Calculated properties

clean Ta(110) surface, Cl atom (bonded to 4 Ta of the surface) of reacted MoCl5 (split into Mo (on Ta) and 5 × Cl (on Ta)), coverage 0.81 per nm² by PBEsol ΔSCF on r2SCAN+rVV10 geometries (remark: not checked against measurements; other products may be lower) => ΔBE(Cl 2p3/2) vs. Cl bonded to H in HCl(g) (adsorbate-free surface work function Φ added) -2.63 eV
third transition state in the aqueous cleavage of the Si-Si bond of SiH2(NH2)-SiH3 (a cluster model of silicon-rich nitride) by F⁻, 3 further explicit waters, etchant at 1 mol/L, associative path; at this point: Si-O forms by B3LYP-D4/C-PCM => length of the Si–Si bond to the leaving group 2.357 Å, abs(ν_imag) 149 1/cm, d(Si–O) of the forming bond 2.459 Å, ∠(forming bond, bond to LG) 77 degrees
hydroxylated m-HfO2(-111) with 2.3 terminal and 2.3 bridging OH groups per nm², band of the Hf-O stretch of OH bonded to two Hf (the lower in wavenumber of 2 such; one mode per cell) at the reacting site after the step O-HfCl3* + H2O → O-HfCl2(OH)* + HCl (earlier: HfCl4 binds at O-H and loses Cl as HCl), 1.3 nm² cell by rev-vdW-DF2 (remark: such values missed their lab check in r2SCAN+rVV10; the product may have lower forms; less sure, as it couples to atoms that were held) => harm. freq. 420 1/cm
CF2 adsorbed on bare 4H-SiC(11-20), coverage 0.93 per nm², reacted: split into CF (on C and Si) and F (on Si), 1 C-F bond opened by RPBE-D3//r2SCAN+rVV10 (remark: the same calculation in r2SCAN+rVV10 missed its lab check; other products may be lower) => reactive adsorption energy from the gas (negative if exothermic) -4.14 eV
interstitial oxygen near the HfSiO4/Si(001) heterointerface, 0.5 Å into the Si from interface 2, the lower (001) face of Si against HfSiO4, bonded to 3 Si at charge +2, bonded to 2 Si at charge -2 by HSE06 (remark: one site in one model; one charge is only metastable; not converged with the cell's size; its depth differs with its charge; this method missed its lab check; includes rebonding) => ΔQ between the relaxed geometries of charge states +2 and 0 23.5 amu^½ Å
amorphous InZnO_x (In/Zn = 1/3), O atom (bonded to 4 Zn; 2.77 Å from the defect) at interstitial H (charge -1; as H on metal; nearest metals Zn at 1.6 Å, Zn at 1.7 Å, Zn at 2.8 Å, Zn at 3.1 Å and Zn at 3.2 Å) by r²SCAN (remark: such values missed their lab check; a learned potential made the glass; usually not the lowest form at this charge; includes a lasting rearrangement of the glass) => ¹⁷O NMR quadrupolar coupling parameter C_Q 1.88 MHz, ηQ 0.19
amorphous GaZnO_x (Ga/Zn = 5/1), Ga atom (bonded to 4 O; 3.57 Å from the defect) at an O vacancy (charge 0; the missing O was bonded to 3 Ga; nearest metals Ga at 1.5 Å, Ga at 1.6 Å, Ga at 2.2 Å, Ga at 3.1 Å and Zn at 3.5 Å) by r²SCAN (remark: not checked against measurements; a learned potential made the glass; with the core hole its sign may differ) => Ga 1s XPS binding energy shift (initial-state approximation) referenced to the mean of all Ga sites in the defect-free film -0.42 eV, Ga 1s binding energy shift without final-state effects, relative to the same atom in the absence of the defect -0.10 eV
zircon-type hafnium orthosilicate, nitrogen-for-oxygen substitution adjacent to a phosphorus-for-silicon substitution (N_O–P_Si), charge +1, spin 1/2, about Cs symmetry, nucleus: O with 1 Si at 1.63 Å and 2 Hf at 2.11 to 2.31 Å, 2.8 Å from the atom with the most spin, mean of 2 alike by r2SCAN on HSE06 geometries (remark: in a test radical the isotropic part was over 25% off the all-electron value) => isotropic ¹⁷O hyperfine constant A_iso -8.41 MHz, electron–nuclear dipolar coupling constant T for ¹⁷O (A∥ = A_iso + 2T) -4.83 MHz
elementary step COH* → CO* + H* at the Hf/N-terminated (100) surface of HfN by harmonic transition-state theory on rev-vdW-DF2 (remark: this method missed its lab check on barriers) => log10 k_fwd (s⁻¹) at 200 °C 5.4, log10 k_fwd (s⁻¹) at 300 °C 6.7, log10 k_fwd (s⁻¹) at 400 °C 7.6, lg(k_rev/s⁻¹) at 300 °C, site-normalised, unit coverages -8.1
a-In–Ga–Zn–O with cation ratio In:Ga:Zn = 1:4:1, O atom (bonded to 3 In and 1 Ga; 3.34 Å from the defect) at an O vacancy holding two H (charge +2; as one H on metal and a hydroxyl; the missing O was bonded to 2 Ga and 1 Zn; nearest metals Ga at 1.8 Å, Ga at 1.9 Å, Zn at 2.6 Å, Ga at 2.9 Å and Ga at 3.7 Å) by r²SCAN (remark: such values missed their lab check; a learned potential made the glass) => ¹⁷O NMR quadrupolar coupling parameter C_Q -2.46 MHz, ηQ 0.16
baddeleyite (zirconium oxide), chlorine-for-oxygen substitution adjacent to the zirconium vacancy (Cl_O–V_Zr), charge -1, on the O site with 3 Zr at 2.05 to 2.16 Å, atom: Zr with 6 O at 1.94 to 2.26 Å and 1 Cl at 2.94 Å, 2.3 Å from the defect by PBEsol ΔSCF on r2SCAN geometries (remark: such values missed their lab check, which had only other elements) => ΔBE(Zr 3d) vs. defect-free bulk -0.28 eV
interstitial O near the interface of Al2O3 on Ga-terminated GaAs(001), 1.0 Å into the amorphous Al2O3 from interface 2, the lower cation-terminated (001) face of GaAs against Al2O3, bonded to 1 Al + 2 Ga at charge +2, bonded to 1 Al + 2 Ga at charge -2, Fermi level at the VBM of GaAs, against O2 molecules by HISS (remark: one site in one model; includes a wider rearrangement of the stack; the defect moves or rebonds away from this site; not converged with the cell's size; not checked against measurements) => ΔEf, charge state 0 -1.81 eV
reaction Si3H8* → SiH3SiH2SiH2* + H* on Si-terminated NbSi2(10-12) precovered with 3.9 N(CH3)2 per nm², 1.53 nm² cell by optB88-vdW//rev-vdW-DF2 (remark: the same calculation in rev-vdW-DF2 missed its lab check on clean surfaces' barriers; the surface itself rearranges; the layer rearranges into a higher form than its reference, and a lower one may exist; any barrier to entering the layer is left out) => Ea,app (from the gas-phase reactant) -0.14 eV
pristine Si(001)(2×1), band of the symmetric Sn-H stretch of SnH2 bonded to Ge (one mode per cell) at the reacting site after the step SnH4(g) → SnH3* + H* (at neighbouring atoms of two dimers in one row (bare Si and bare Ge)), 2.4 nm² cell by r2SCAN+rVV10 (remark: the product may have lower forms) => harm. freq. 1870 1/cm, ν_anh (Morse estimate) 1804 1/cm, harmonic frequency ω of the deuterated analog (D for H) 1326 1/cm
polar orthorhombic (Pca21) Hf0.75Zr0.25O2 with Ti on 6.25% of the cation sites, stress-free, one quasi-random Hf23Zr7Ti2O64 cell, uniform polarization reversal with oxygen crossing the cation planes, through Pbcm by PBEsol (remark: not checked against measurements) => polarization switching barrier 145.9 meV per formula unit, energy difference between the reversed and initial states at fixed dopant positions -0.3 meV per formula unit, Psp (half the switching charge along c) 68.0 μC/cm2
In2O3 in the amorphous state, In atom (with a share of the trapped electrons; neighbours O at 2.14, 2.18, 2.19 and 2.24 Å; nearest metal In at 3.04 Å; 4.88 Å from the defect) at interstitial H (charge -1; as a hydroxyl; nearest metals In at 2.3 Å, In at 2.7 Å, In at 2.7 Å, In at 2.8 Å and In at 3.1 Å) by LAK on r2SCAN geometries (remark: such values missed their lab check, which had only other elements; a learned potential made the glass; it may ionize in a larger cell; metals trap two of the electrons, and in HSE06 such forms are almost never as stable as charge +1; includes a lasting rearrangement of the glass) => C_Q(¹¹⁵In) 157 MHz, ηQ 0.43
β-Si3N4(0001) with 6.0 Si-H and 6.0 NH per nm², etch step (*N)2(*NH)SiH + HF(g) + HF(g) → (*N)2(*NH)SiF + HF(g) + H2(g) (HF replacing H, with a second HF as the proton's relay), 1.50 nm² cell by HSE06-D3(BJ)//r2SCAN+rVV10 => calculated E_gap (thin slab, incl. surface states, before reaction) 4.91 eV, E_HOMO − E_vac of the slab before reaction -5.74 eV, E_LUMO (slab, before reaction, vs. vacuum) -0.83 eV, calculated HOMO–LUMO gap of the thin slab at the transition state, including surface states 4.98 eV, calculated thin-slab E_gap incl. surface states after reaction and desorption of any volatile product 4.94 eV, E_HOMO of the reacted slab (E_vac = 0, any gas product removed) -5.87 eV
Ga2O3 in the amorphous state, Ga atom (bonded to 5 O; to 4 O without the defect; 3.97 Å from the defect) at an O vacancy with one H 2.5 Å away (charge -1; as H on metal; the missing O was bonded to 3 Ga; the metals nearest to the vacant site are Ga at 1.1 Å, Ga at 1.6 Å, Ga at 2.5 Å, Ga at 3.1 Å and Ga at 3.4 Å) by r²SCAN (remark: not checked against measurements; a learned potential made the glass; metals trap two of the electrons; without the cell's charged background, about 0.2 eV higher per unit of positive charge; with the core hole its sign may differ) => Ga 1s XPS binding energy shift (initial-state approximation) referenced to the mean of all Ga sites in the defect-free film -0.18 eV, Ga 1s binding energy shift without final-state effects, relative to the same atom in the absence of the defect -0.12 eV
wurtzite zinc(II) oxide [P63mc], silver-for-zinc substitution adjacent to a fluorine-for-oxygen substitution (Ag_Zn–F_O), in its lowest form at each charge by DD-r2SCAN (remark: not checked against measurements) => lowest of the three principal elastic dipole components, charge +1, Fermi level pinned to the VBM (positive = lattice dilation) 6.4 eV, P2 (principal elastic dipole components ordered P1 ≤ P2 ≤ P3, positive = expansive), q = +1, EF = E_VBM 10.9 eV, P1 in the +1 charge state for EF = Ev (elastic dipole principal values ordered P1 ≥ P2 ≥ P3, positive for dilatation of the crystal) 14.8 eV
Li-Si co-doped h-BN-like AlN (2.08% Li, 4.17% Si of cation sites), constrained to be planar, stress-free, one quasi-random Al45Si2LiN48 cell by LDA (remark: not checked against measurements) => unit-cell parameter a 3.271 Å, unit-cell parameter c 4.100 Å
wurtzite AlN [P63mc], C on N's site next to Mg on Al's site, charge -1, spin 1/2, about C3v symmetry, nucleus: Al with 4 N at 1.86 to 1.91 Å, 4.92 Å from the atom with the most spin, mean of 3 alike by HSE06 => ²⁷Al nuclear quadrupole coupling constant (NQCC) -1.97 MHz, quadrupolar asymmetry parameter ηQ 0.31, Voronoi spin population of the atom 0.002 electrons, p-projected spin magnetization within the atom's PAW sphere 0.001 electrons
α-aluminium oxide [R-3c], technetium-for-aluminum substitution (Tc_Al), charge +2, spin 1, about C1 symmetry, nucleus: O with 3 Al at 1.91 to 2.07 Å and 1 Tc at 1.99 Å, 1.99 Å from the atom with the most spin by DD-PBE0 on HSE06 geometries => isotropic ¹⁷O hyperfine constant A_iso -1.56 MHz, electron–nuclear dipolar coupling constant T for ¹⁷O (A∥ = A_iso + 2T) -3.41 MHz, oxygen-17 quadrupole coupling constant (QCC) 3.34 MHz, Voronoi spin population of the atom 0.035 electrons
additional N atom in a-W64B20N16, mean over cells, most stable site half filled in equilibrium with ideal N2 gas by r²SCAN (remark: not checked against measurements; a site's energy may be too low, if the glass itself settled; a most stable site has a host atom moved to another place, and a lower one may have been missed; a cell of the glass isn't fully settled; a learned potential made the glass) => common logarithm of the gas pressure p (bar) at 25 °C -29.9, common logarithm of the gas pressure p (bar) at 100 °C -22.1, common logarithm of the gas pressure p (bar) at 400 °C -8.3
gaseous Mg(NMe2), name: (dimethylamido)magnesium by binary-encounter-Bethe (BEB) theory on G0W0 levels//ωB97X-D3(BJ) (remark: not checked against measurements) => incident electron energy at maximum ionization cross section 62 eV
adsorbate-free ZrN(100), ordered monolayer of the phosphonic acid C12H27O3P (R-PO(OH)2 → RPO3H* + ½ H2, R = dodecyl), 3.18 molecules per nm², 1 per cell by rev-vdW-DF2 (remark: this kind of calculation missed its lab check) => monolayer thickness (top atom of the uncoated surface to top atom of the molecules, excluding H) 12.1 Å
GeSe in the amorphous state, reaction Ge-Se + HF → Ge-F + H-Se of one molecule with one Ge-Se bond, at one 2.4 Å bond picked as typical, with the attacked Ge bonded to 2 Se and 2 Ge, and the leaving Se to 2 Ge at an angle of 96° to the bond by PBE0-D3(BJ) on r2SCAN+rVV10 geometries (remark: barely checked against measurements; a learned potential made the glass; probably about 0.2 eV too low, to judge by coupled cluster on molecules; the attacked bond doesn't fully break) => TS energy (relative to the isolated molecule and bare glass) 1.31 eV, activation barrier ΔE‡ referenced to the molecule's most stable precursor state at the bond 1.61 eV
amorphous In-Ga-Zn oxide (In:Ga:Zn = 2:1:3), O atom (bonded to 1 In, 2 Ga and 1 Zn; 3.34 Å from the defect) at two interstitial H from a split H2 (charge 0; as one H on metal and a hydroxyl; the metals nearest to either H are Zn at 1.7 Å, Zn at 1.8 Å, Zn at 2.2 Å, In at 2.6 Å and In at 2.8 Å) by r²SCAN (remark: such values missed their lab check; a learned potential made the glass) => ¹⁷O NMR quadrupolar coupling parameter C_Q 3.49 MHz, ηQ 0.70
protonolysis reaction W(CH3)6(g) + HI(g) → W(CH3)5I(g) + CH4(g) by transition-state theory with Eckart tunneling on r2SCAN-D4//ωB97X-D3(BJ) (remark: the same calculation in ωB97M-V missed its lab check on rates) => log10 rate constant (cm3 molecule-1 s-1, 100 °C, high-P limit) -19.8, log10 rate constant (cm3 molecule-1 s-1, 200 °C, high-P limit) -18.7, log10 rate constant (cm3 molecule-1 s-1, 300 °C, high-P limit) -17.9, log10 rate constant (cm3 molecule-1 s-1, 400 °C, high-P limit) -17.3
amorphous GaZnO_x (Ga/Zn = 2/1), O atom (neighbours Ga at 1.87 Å (which has 4 O), Ga at 1.94 Å (4 O), Zn at 2.06 Å (3 O), Zn at 2.07 Å (5 O); 3.0 Å from the defect) at an O vacancy (charge 0; the missing O was bonded to 2 Ga and 1 Zn; nearest metals Zn at 1.3 Å, Ga at 1.6 Å, Ga at 2.8 Å, Ga at 3.2 Å and Ga at 3.5 Å), 1 eV broadening, energy scale calibrated to ZnO's measured peak by r2SCAN with half a core hole (remark: such values missed their lab check; a learned potential made the glass; includes a lasting rearrangement of the glass) => rising-edge energy at 0.25 Mb in the O K-edge absorption spectrum 532.77 eV, E_centroid (O K-edge XAS, 528–548 eV) 539.29 eV, O K-edge NEXAFS peak position (1st of 3) 535.4 eV, energy position of oxygen K-edge XANES peak 2 of 3 537.8 eV, O K-edge photoabsorption peak location (no. 3 of 3) 540.9 eV
the reaction Si2H6* → 2 SiH3* on Si-terminated TaSi2(10-12) precovered with 6.5 I per nm², 1.53 nm² cell by RPBE//rev-vdW-DF2 (remark: the surface itself rearranges; the layer rearranges into a higher form than its reference, and a lower one may exist; an adsorbed state may be short-lived; the search may have missed a lower arrangement of the layer; no saddle, and the path may rise further) => height of the proposed path's energy maximum above the individually adsorbed products 0.52 eV
single Co adatom on 1.5% biaxially tensile-strained Pt(111) by transition-state theory on PBEsol (remark: not checked against measurements) => site-to-site jump frequency per path along the easiest direction at 25 °C 1e+08 s⁻¹, site-to-site jump frequency per path along the easiest direction at 100 °C 8.5e+08 s⁻¹, site-to-site jump frequency per path along the easiest direction at 250 °C 9.6e+09 s⁻¹, site-to-site jump frequency per path along the easiest direction at 400 °C 3.7e+10 s⁻¹
gas-phase SiH4 oxidative addition at (TMM)Ru(CO)2 forming (TMM)RuH(SiH3)(CO)2, tmm: trimethylenemethane by PW6B95-D3(BJ)//ωB97X-D3(BJ) (remark: the same calculation in ωB97M-V missed its lab check on transition metals' reaction enthalpies; a species has a lower, rearranged form; the bond is only partly broken in the product) => heat of reaction ΔH at 298 K -101.9 kJ mol⁻¹